DFT results

Calculations on Zr2Ta3C3N [P3m1] with r2SCAN yield a V/N of 12.7 Å³/atom.

Calculations on InZnAg₃ [P1̄] with r2SCAN yield a V/N of 17.7 Å³/atom.

Calculations on IrY₂Ge₆ [Cmce] with r2SCAN yield a V/N of 19.8 Å³/atom.

Calculations on ZnMgSi₂N₄ [Pc] with HSE06 yield a V/N of 10.4 Å³/atom.

With r2SCAN+rVV10, we obtain for ZnHg₁₅Ag₈GdB₇Se₃₂ [P4̄] a V/N of 24.0 Å³/atom.

With r2SCAN, we obtain for Ca5Ga2 [C2/c] a V/N of 32.7 Å³/atom.

With r2SCAN, we obtain for Au₂Pt₂Ti₃C₂ [R3̄m] a V/N of 13.8 Å³/atom.

Calculations on AlPrCaO₄ [I4mm] with r2SCAN yield a V/N of 11.9 Å³/atom.

With HSE06, we obtain for Cd₂HgSrGeS₆ [Cc] a V/N of 26.1 Å³/atom.

Calculations on Au₁₁Cu₂K₃ [Immm] with r2SCAN yield a V/N of 20.9 Å³/atom.

Calculations on ZrSc₃As₄ [Pm3̄m] with r2SCAN yield a V/N of 20.4 Å³/atom.

With r2SCAN, we obtain for BaCu2O4 [C2/m] a V/N of 15.7 Å³/atom.

With r2SCAN+rVV10, we obtain for KSc3O5 [C2/m] a V/N of 14.3 Å³/atom.

With vdW-DF-cx, we obtain for Rh₂Rb₃I₉ [P6₃/m] a V/N of 37.5 Å³/atom.

With r2SCAN, we obtain for TaLiN₂ [R3̄m] a V/N of 10.4 Å³/atom.

Calculations on Al₂PI₂Cl [I4̄2d] with r2SCAN yield a V/N of 31.2 Å³/atom.

Calculations on AlCu₄Ba [Cmmm] with r2SCAN yield a V/N of 17.6 Å³/atom.

Calculations on Al₂GaSb₃ [Cc] with r2SCAN+rVV10 yield a V/N of 28.9 Å³/atom.

Calculations on HgZn6Ge7F42 [R-3] with r2SCAN yield a V/N of 12.0 Å³/atom.

Calculations on Cd₃Cs₂S₄ [P4₂/mcm] with r2SCAN+rVV10 yield a V/N of 28.8 Å³/atom.

With r2SCAN+rVV10, we obtain for IrP₂O₆ [C2/c] a V/N of 12.5 Å³/atom.

With HSE06, we obtain for SrCaS₂O₈ [P1̄] a V/N of 13.8 Å³/atom.

With r2SCAN+rVV10, we obtain for Rh₄₀CsTe₈ [P4/mmm] a V/N of 19.3 Å³/atom.

Calculations on Ir₁₂Ta₃Ge₂ [Amm2] with r2SCAN yield a V/N of 15.3 Å³/atom.

With r2SCAN, we obtain for LaAsS [Pnma] a V/N of 24.0 Å³/atom.

With r2SCAN+rVV10, we obtain for K2NbSe2 [R3m] a V/N of 28.0 Å³/atom.

With r2SCAN, we obtain for CaNd2Ga2O7 [Cc] a V/N of 12.2 Å³/atom.

Calculations on K2ZnSi4 [P-4m2] with HSE06 yield a V/N of 37.7 Å³/atom.

With r2SCAN, we obtain for RbAlTi3O8 [Cm] a V/N of 11.4 Å³/atom.

Calculations on Ir₂CoB₂ [R3̄m] with r2SCAN yield a V/N of 10.6 Å³/atom.

With r2SCAN+rVV10, we obtain for NaSbSe₂ [R3̄m] a V/N of 25.3 Å³/atom.

Calculations on In₂Ba₆O [C2/m] with r2SCAN+rVV10 yield a V/N of 38.9 Å³/atom.